Computed values

Task: estimate the r²SCAN result for WO3 (P21/c).
Answer: elastic stiffness constant C46 -0.3 GPa